| crystal | space group | system | functional | remark | formation energy [eV] |
|---|---|---|---|---|---|
| B3GaN2P2 | Cm | point defect B_Ga^{0} (3-fold site), 32-atom cell, from the pure elements | rVV10 | - | -0.12 |
| ordered NbAs0.25P0.75 | Pmm2 | point defect Va_As^{0} (site 1 of 2), 32-atom cell, from the pure elements | HSE06 hybrid DFT | doubtful: it includes the strain energy of another functional's geometry | 4.24 |
| PdPt14W | P4/mmm | point defect Va_Pt^{0} (site 1 of 5), 32-atom cell, from the pure elements | PET-OMat-S (machine-learned potential) | - | 0.68 |
| Ba2IrO4 | I4/mmm | point defect Va_Ir^{0}, 35-atom cell, from the pure elements | DFT (PBEsol) | - | 0.59 |
| C7Hf2Zr5 | R-3m | point defect Va_Zr^{0} (site 1 of 3), 42-atom cell, from the pure elements | r²SCAN+SOC | doubtful: it includes the strain energy of another functional's geometry | 9.82 |
| GeLa2Ni2Si | P-6m2 | point defect Va_Ge^{0}, 24-atom cell, from the pure elements | HSE06 hybrid DFT | doubtful: it includes the strain energy of another functional's geometry | 2.59 |
| As7GaIn6 | I-4m2 | point defect Li_i^{0}, 28-atom cell, from the pure elements | r2SCAN meta-GGA | - | 0.01 |
| PdAg2 | Pnma | neutral Ag vacancy (site 1 of 2), 36-atom cell, Pd-rich | r²SCAN+D3(BJ) | doubtful: it includes the strain energy of another functional's geometry | 1.30 |
| Co4Ga3Mn | R-3m | point defect Va_Mn^{0}, 32-atom cell, from the pure elements | MACE-MPA-0 (machine-learned potential) | - | 1.99 |
| Ag7Cu | P4/mmm | point defect Va_Cu^{0}, 32-atom cell, Cu-rich | SG4 | doubtful: it includes the strain energy of another functional's geometry | 0.77 |
| GaGeY | P3m1 | point defect Va_Y^{0}, 24-atom cell, from the pure elements | PET-OMat-S (machine-learned potential) | - | 2.75 |
| ZrAgAl | P31m | neutral Ag interstitial, 27-atom cell, from the pure elements | DFT (PBEsol) | - | 2.03 |
| ordered AlAs0.375Sb0.625 | Pm | point defect Va_Al^{0} (site 4 of 6), 64-atom cell, from the pure elements | WC | doubtful: it includes the strain energy of another functional's geometry | 2.80 |
| Sr6IrPt | P-31c | neutral Sr-on-Pt antisite, 32-atom cell, from the pure elements | MACE-MPA-0 (machine-learned potential) | - | 3.13 |
| Cd5PbS3Te3 | Cm | point defect S_Te^{0} (next to 4 Cd), 36-atom cell, from the pure elements | DFT (PBEsol) | - | -0.27 |
| CaCu4Mg2 | I4/mmm | point defect Ca_Mg^{0}, 28-atom cell, from the pure elements | HSE06 hybrid DFT | doubtful: it includes the strain energy of another functional's geometry | 1.08 |
| Cl5Cs2In | I4mm | point defect Va_Cl^{0} (1-fold site), 32-atom cell, from the pure elements | DFT (PBEsol) | - | 2.68 |
| Sr4Bi2Sb | I-42d | neutral Sb vacancy, 28-atom cell, from the pure elements | DFT (PBEsol) | - | 0.89 |
| Sr2PdZn | R3m | neutral Zn-on-Pd antisite, 28-atom cell, from the pure elements | vdW-DF2 | doubtful: it includes the strain energy of another functional's geometry | 1.27 |
| In2SSe3Zn | P1 | point defect Va_S^{0}, 35-atom cell, from the pure elements | DFT (PBEsol) | - | 2.03 |
| KTiS2 | R3m | neutral S vacancy (site 2 of 2), 28-atom cell, from the pure elements | r2SCAN meta-GGA | - | 3.81 |
| B2GeMnO6 | R-3 | point defect Va_Mn^{0}, 40-atom cell, from the pure elements | r2SCAN meta-GGA | - | 5.58 |
| As3SnZn2 | Cc | point defect Va_Zn^{0} (site 1 of 2), 36-atom cell, from the pure elements | r2SCAN meta-GGA | - | 0.71 |
| Sc2Ni12P7 | P-6 | neutral Sc vacancy (18-fold site), 42-atom cell, from the pure elements | DFT (PBEsol) | - | 3.79 |